CoNiP (space group #129)
functional: WC
remark: doubtful: it includes the strain energy of another functional's geometry
E$_{form}$: -0.6 eV/atom

C$_{10}$H$_{6}$Al$_{2}$F$_{4}$N$_{4}$ (space group #12)
functional: rVV10
E$_{form}$: -0.6 eV/atom